When CaSn(AsO4)2 (C2/m) is calculated with DFT-r2SCAN, the mean atomic volume is 13.6 A^3/atom. We ran DFT-r2SCAN on LaBO3 (Pnma) and found that its ρ_calc is 5.30 g cm⁻³, its decomposition energy (negative if stable) is -69 meV atom⁻¹ and its cohesive energy is 7.07 eV/atom. Experiment gives LaBO3 (high-temperature monoclinic, P21/m) a density of 5.12 g/cm³ (X-ray density). When the (10-10) surface of CaCu5-type Ni5La (P6/mmm) is calculated with DFT-r2SCAN, the surface energy γ is 1.84 J/m2. We ran r²SCAN+rVV10 on PbSe (Pm-3m) and found that its compression modulus is 57 GPa. Experimentally, PbSe (Fm-3m) has a bulk modulus of 54.1 GPa (298 K). We ran DFT-HSE06 on MgCN2 (R-3m) and found that its maximum directional lattice thermal conductivity κ_lat at T = 300 K (BTE with HSE06 force constants) is 26.23 W/m·K. We ran AMSET (on r²SCAN's bands) on monoclinic PbSe3 (P21/m) and found that its electron mobility in the photodiode is 162.2 cm²/(V s) and its hole drift mobility in the photodiode is 201.0 cm²/(V s). We ran r²SCAN+rVV10 on the (111) surface of monoclinic TlSeS (C2) and found that its surface energy γ is 0.31 J/m2. We ran DFT-r2SCAN on trigonal Cu2PtSc3 (P-3m1) and found that its shear modulus G is 44 GPa and its Young modulus is 117 GPa.